Calculated properties

Compound	Symmetry	System	Functional	Remark	Result
monoclinic HfO2	P21/c	vacancy of O next to a vacancy of O, in its lowest form at each charge	HSE06	the pair may not be bound; not checked against measurements	lowest principal value of the force dipole tensor at defect charge q = +4, Fermi level at the top of the valence band (positive when it dilates the crystal) -0.1 eV; middle eigenvalue of the elastic dipole tensor, charge state +4, EF at the valence band maximum (positive for lattice expansion) 4.4 eV; P1 in the +4 charge state for EF = Ev (elastic dipole principal values ordered P1 ≥ P2 ≥ P3, positive for dilatation of the crystal) 24.1 eV
gallium nitride (GaN)	-	Si(N) center, minimum-energy configuration at every charge state	DD-r2SCAN	not checked against measurements	lowest eigenvalue of the elastic dipole tensor in charge state 0 (positive for lattice expansion) 17.1 eV; intermediate eigenvalue of the elastic dipole tensor in charge state 0 (positive for lattice expansion) 23.8 eV; elastic dipole tensor, max. principal value (q = 0, > 0 for expansion) 26.1 eV
InGaZnO4	P2/m	Li on Zn's site next to Sn on Ga's site, with its cations ordered, in its lowest form at each charge	HSE06	not checked against measurements	lowest eigenvalue of the elastic dipole tensor in charge state 0 (positive for lattice expansion) 5.3 eV; intermediate eigenvalue of the elastic dipole tensor in charge state 0 (positive for lattice expansion) 5.6 eV; elastic dipole tensor, max. principal value (q = 0, > 0 for expansion) 5.9 eV
C	Fd-3m	N on C's site next to N on C's site, in its lowest form at each charge	DD-r2SCAN	-	lowest principal value of the force dipole tensor at defect charge q = +1, Fermi level at the top of the valence band (positive when it dilates the crystal) -5.8 eV; middle eigenvalue of the elastic dipole tensor, charge state +1, EF at the valence band maximum (positive for lattice expansion) -5.8 eV; P1 in the +1 charge state for EF = Ev (elastic dipole principal values ordered P1 ≥ P2 ≥ P3, positive for dilatation of the crystal) 19.4 eV
aluminum nitride (AlN)	-	V(N)-Zn(Al) pair, minimum-energy configuration at every charge state	HSE06	not checked against measurements	lowest eigenvalue of the elastic dipole tensor in charge state 0 (positive for lattice expansion) 0.2 eV; intermediate eigenvalue of the elastic dipole tensor in charge state 0 (positive for lattice expansion) 1.6 eV; elastic dipole tensor, max. principal value (q = 0, > 0 for expansion) 2.2 eV
low quartz (silica)	-	O(i)-P(Si) pair, minimum-energy configuration at every charge state	HSE06	not checked against measurements	lowest principal value of the force dipole tensor at defect charge q = +1, Fermi level at the top of the valence band (positive when it dilates the crystal) -3.8 eV; middle eigenvalue of the elastic dipole tensor, charge state +1, EF at the valence band maximum (positive for lattice expansion) -2.5 eV; P1 in the +1 charge state for EF = Ev (elastic dipole principal values ordered P1 ≥ P2 ≥ P3, positive for dilatation of the crystal) 9.5 eV
iridium (Ir)	-	V(Ir)-Co(Ir) pair, most stable configuration on the diffusion path	RPBE	the same calculation in PBEsol missed its lab check	lowest principal elastic dipole moment (positive sign: defect expands the lattice) -17.0 eV; second-largest principal component of the elastic dipole tensor (positive if the defect expands the lattice) -16.8 eV; elastic dipole tensor, max. principal value (> 0 for expansion) -15.6 eV
4H-silicon carbide	-	Sn(i) center, most stable configuration on the diffusion path	HSE06	depends on the cell's size; not checked against measurements	lowest eigenvalue of the elastic dipole tensor in charge state 0 (positive for lattice expansion) 21.0 eV; intermediate eigenvalue of the elastic dipole tensor in charge state 0 (positive for lattice expansion) 31.4 eV; elastic dipole tensor, max. principal value (q = 0, > 0 for expansion) 55.5 eV
diamond cubic Si	Fd-3m	Fe on Si's site, in its lowest form at each charge	r2SCAN	-	lowest principal value of the force dipole tensor at defect charge q = +1, Fermi level at the top of the valence band (positive when it dilates the crystal) -2.1 eV; middle eigenvalue of the elastic dipole tensor, charge state +1, EF at the valence band maximum (positive for lattice expansion) -2.1 eV; P1 in the +1 charge state for EF = Ev (elastic dipole principal values ordered P1 ≥ P2 ≥ P3, positive for dilatation of the crystal) 4.9 eV
bixbyite In2O3	Ia-3	N on O's site next to a vacancy of In, in its lowest form at each charge	r2SCAN	not checked against measurements	lowest principal value of the force dipole tensor at defect charge q = +2, Fermi level at the top of the valence band (positive when it dilates the crystal) 2.0 eV; middle eigenvalue of the elastic dipole tensor, charge state +2, EF at the valence band maximum (positive for lattice expansion) 4.9 eV; P1 in the +2 charge state for EF = Ev (elastic dipole principal values ordered P1 ≥ P2 ≥ P3, positive for dilatation of the crystal) 5.4 eV
monoclinic zirconium dioxide	-	Ru(i) center, most stable configuration on the diffusion path	r2SCAN	a rival form or path lies close; the supercell may bias an open shell's anisotropy; not checked against measurements	lowest principal value of the force dipole tensor at defect charge q = +1, Fermi level at the top of the valence band (positive when it dilates the crystal) 3.6 eV; middle eigenvalue of the elastic dipole tensor, charge state +1, EF at the valence band maximum (positive for lattice expansion) 10.8 eV; P1 in the +1 charge state for EF = Ev (elastic dipole principal values ordered P1 ≥ P2 ≥ P3, positive for dilatation of the crystal) 15.8 eV
α-aluminum oxide	-	V(O)-Ge(Al) pair, minimum-energy configuration at every charge state	r2SCAN	the supercell may bias an open shell's anisotropy; not checked against measurements	lowest eigenvalue of the elastic dipole tensor in charge state 0 (positive for lattice expansion) 6.0 eV; intermediate eigenvalue of the elastic dipole tensor in charge state 0 (positive for lattice expansion) 8.5 eV; elastic dipole tensor, max. principal value (q = 0, > 0 for expansion) 11.4 eV